First-principles data

| formula | method | result |
|---|---|---|
| O₂ on the bare Ag(111) surface | BEEF-vdW (Quantum ESPRESSO) | ΔE‡(O₂ dissociation) 0.85 eV; O₂ dissociative adsorption energy E_ads -0.48 eV; electron work function prior to the arrival of O₂ 4.69 eV |
| O2 on Ni(111), with oxygen at 3/8 ML, away from the pair | PET-MAD (a learned potential) | ΔE‡(O₂ dissociation) 0.00 eV; O₂ dissociative adsorption energy E_ads -4.06 eV |
| O₂/Rh(111) system at 1/2 ML O precoverage and -2% applied strain | HSE06 (our DFT code) | ΔE‡(O₂ dissociation) 1.2 eV; O₂ dissociative adsorption energy E_ads -1.09 eV; electron work function prior to the arrival of O₂ 6.64 eV |
| O2 on a monolayer of Re on Os(0001) at -4.2% strain, with oxygen at 3/4 ML | the mean of r2SCAN and BEEF-vdW | ΔE‡(O₂ dissociation) 0.47 eV; O₂ dissociative adsorption energy E_ads -5.08 eV; electron work function prior to the arrival of O₂ 6.53 eV |